cubic perovskite CsF<sub>3</sub>Pb ((001) biaxial strain, ε<sub>∥</sub> = +2%, ε<sub>⊥</sub> = 0) was studied in DFT-r2SCAN, where its strain energy equals 5.477 meV/atom and its average in-plane stress (σ<sub>xx</sub> + σ<sub>yy</sub>)/2 (tensile > 0) equals 2.231 GPa.
Within DFT (LDA), Ge<sub>3</sub>Si<sub>2</sub>Sn (P3m1) (uniaxially strained by +1% along [0001], zero transverse strain) is found to have a strain energy of 1.106 meV/atom and a uniaxial stress (+ tensile, − compressive) of 1.534 GPa.
Within DFT-PBE, Ge3Si (P-4m2) (+1.5% shear strain between [100] and [001]) is found to have a strain energy of 0.984 meV/atom and a τ<sub>shear</sub> of 0.905 GPa.
4H-Ge (applied [1-100]–[0001] shear of +1.12%) was studied in DFT (LDA), where its strain energy equals 0.401 meV/atom and its τ<sub>shear</sub> equals 0.525 GPa.
HfN<sub>2</sub>Zr (P4mm) ((001) plane strained biaxially by -1%) was studied in DFT-PBEsol (remark: doubtful), where its strain energy equals 5.226 meV/atom.
Within PET-OMat-S (machine-learned potential), AsCd<sub>2</sub>I (R-3m) ((10-10) biaxial strain, ε<sub>∥</sub> = +2%, ε<sub>⊥</sub> = 0) is found to have a strain energy of 5.583 meV/atom and an average in-plane stress (σ<sub>xx</sub> + σ<sub>yy</sub>)/2 (tensile > 0) of 1.496 GPa.
Within AM05, NbP (I4<sub>1</sub>md) ((110) plane strained biaxially by -1.5%) is found to have a strain energy of 10.94 meV/atom and an average in-plane stress (σ<sub>xx</sub> + σ<sub>yy</sub>)/2 (tensile > 0) of -7.563 GPa.
Al<sub>2</sub>GaInN<sub>4</sub> (P3m1) (uniaxially strained by +3% along [0001], zero transverse strain) was studied in PET-MAD-S 1.6 (machine-learned potential), where its strain energy equals 12.21 meV/atom and its uniaxial stress (+ tensile, − compressive) equals 10.78 GPa.
Within EAM (force field), CoPd (P3m1) (-1.2% uniaxial strain along [0001]) is found to have a strain energy of 1.170 meV/atom and a uniaxial stress (+ tensile, − compressive) of -2.367 GPa.
rutile O<sub>2</sub>Sn ((110) plane strained biaxially by +1.5%) was studied in rigid-ion Morse (force field), where its strain energy equals 8.282 meV/atom and its average in-plane stress (σ<sub>xx</sub> + σ<sub>yy</sub>)/2 (tensile > 0) equals 7.155 GPa.
Within PET-OMAD-S (machine-learned potential), cubic Cs<sub>3</sub>Sb (uniaxially strained by +2.4% along [110], zero transverse strain) is found to have a strain energy of 0.888 meV/atom and a uniaxial stress (+ tensile, − compressive) of 0.350 GPa.
O<sub>8</sub>Ti<sub>3</sub>W (Cm) ((001) plane strained biaxially by -1.6%) was studied in MACE-MPA-0 (machine-learned potential), where its strain energy equals 3.856 meV/atom and its average in-plane stress (σ<sub>xx</sub> + σ<sub>yy</sub>)/2 (tensile > 0) equals -3.138 GPa.
Within PET-OMat-S (machine-learned potential), Zr5CuSn3 (P63/mcm) (+1.5% uniaxial strain along [0001]) is found to have a strain energy of 2.118 meV/atom and a uniaxial stress (+ tensile, − compressive) of 2.123 GPa.
AlPS<sub>2</sub>Te<sub>2</sub> (C2) ((001) plane strained biaxially by -1.5%) was studied in PBE+D3, where its strain energy equals 0.719 meV/atom and its average in-plane stress (σ<sub>xx</sub> + σ<sub>yy</sub>)/2 (tensile > 0) equals -0.214 GPa.
Ge<sub>5</sub>N<sub>8</sub>Si (I-4) ((001) biaxial strain, ε<sub>∥</sub> = +2.4%, ε<sub>⊥</sub> = 0) was studied in PET-MAD-S 1.6 (machine-learned potential), where its strain energy equals 18.26 meV/atom and its average in-plane stress (σ<sub>xx</sub> + σ<sub>yy</sub>)/2 (tensile > 0) equals 10.59 GPa.
C<sub>2</sub>Hf<sub>4</sub>N<sub>3</sub>Ti (R3m) (uniaxially strained by +1.5% along [0001], zero transverse strain) was studied in PET-MAD-S 1.6 (machine-learned potential), where its strain energy equals 3.219 meV/atom and its uniaxial stress (+ tensile, − compressive) equals 5.931 GPa.
Within Stillinger-Weber (force field), a freestanding sheet of Te<sub>2</sub>W (biaxially strained in plane by -1%) is found to have a strain energy of 2.428 meV/atom and a mean in-plane stress (σ<sub>xx</sub> + σ<sub>yy</sub>)/2 (negative in compression) of -1.075 N/m.
Within GFN1-xTB (tight binding), 2H-CSi (P6<sub>3</sub>mc) (applied [0001]–[1-100] shear of +2.25%) is found to have a strain energy of 1.919 meV/atom and a τ<sub>shear</sub> of 2.415 GPa.
Within MACE-MPA-0 (machine-learned potential), HfN<sub>5</sub>Nb<sub>2</sub>Ti<sub>2</sub> (R3m) (-2% [0001] uniaxial strain) is found to have a strain energy of 2.962 meV/atom and a uniaxial stress (+ tensile, − compressive) of -4.497 GPa.
magnetite (Fe3O4) (Fd-3m) (-1% uniaxial strain along [001]) was studied in SevenNet-l3i5 (machine-learned potential), where its strain energy equals 0.317 meV/atom and its uniaxial stress (+ tensile, − compressive) equals -0.834 GPa.
Within DFT-PBE, MgS<sub>2</sub>Se<sub>2</sub>Zn<sub>3</sub> (Pm) (applied [001]–[100] shear of +3.6%) is found to have a strain energy of 1.987 meV/atom and a τ<sub>shear</sub> of 0.783 GPa.
Li2N2S3O3 (C2) (+1% uniaxial strain along [100]) was studied in DFT (LDA), where its strain energy equals 0.259 meV/atom and its uniaxial stress (+ tensile, − compressive) equals 0.644 GPa.
Within DFT-PBE, HfO<sub>4</sub>Zr (P-4m2) (uniaxially strained by +3% along [110], zero transverse strain) is found to have a strain energy of 13.33 meV/atom and a uniaxial stress (+ tensile, − compressive) of 12.51 GPa.
BrPTi (P-6m2) ((0001) plane strained biaxially by -0.75%) was studied in rVV10, where its strain energy equals 1.147 meV/atom and its average in-plane stress (σ<sub>xx</sub> + σ<sub>yy</sub>)/2 (tensile > 0) equals -1.082 GPa.
quartz-type AsGaO<sub>4</sub> ((10-10) plane strained biaxially by +1.6%) was studied in PET-MAD-S 1.6 (machine-learned potential), where its strain energy equals 1.681 meV/atom and its average in-plane stress (σ<sub>xx</sub> + σ<sub>yy</sub>)/2 (tensile > 0) equals 1.240 GPa.
Within PET-OMat-S (machine-learned potential), FeMo<sub>2</sub> (Fmmm) (+1% [001] uniaxial strain) is found to have a strain energy of 0.770 meV/atom and a uniaxial stress (+ tensile, − compressive) of 1.710 GPa.
Cd2ZnSe3 (P3m1) (+1.5% biaxial strain in the (11-20) plane) was studied in PET-OMAD-S (machine-learned potential), where its strain energy equals 3.048 meV/atom and its average in-plane stress (σ<sub>xx</sub> + σ<sub>yy</sub>)/2 (tensile > 0) equals 1.242 GPa.
SSeW (P3m1) ((0001) plane strained biaxially by +2.4%) was studied in SevenNet-0+D3(BJ) (machine-learned potential), where its strain energy equals 16.32 meV/atom and its average in-plane stress (σ<sub>xx</sub> + σ<sub>yy</sub>)/2 (tensile > 0) equals 5.608 GPa.
GeO<sub>8</sub>Si<sub>3</sub> (P-4) (+1% [100] uniaxial strain) was studied in rigid-ion Morse (force field) (remark: doubtful), where its strain energy equals 0.719 meV/atom and its uniaxial stress (+ tensile, − compressive) equals 1.289 GPa.
CoNi4Si10 (I4/mmm) (-0.5% biaxial strain in the (001) plane) was studied in GFN1-xTB (tight binding), where its strain energy equals 0.265 meV/atom and its average in-plane stress (σ<sub>xx</sub> + σ<sub>yy</sub>)/2 (tensile > 0) equals -0.218 GPa.
Al<sub>2</sub>As<sub>5</sub>In<sub>5</sub>P<sub>2</sub> (R3m) (+2% [0001] uniaxial strain) was studied in DFT-PBEsol, where its strain energy equals 3.303 meV/atom and its uniaxial stress (+ tensile, − compressive) equals 2.062 GPa.
MoP (P63/mmc) (+3% uniaxial strain along [1-100], other dimensions held) was studied in DFT-PBE, where its strain energy equals 12.92 meV/atom and its uniaxial stress (+ tensile, − compressive) equals 9.233 GPa.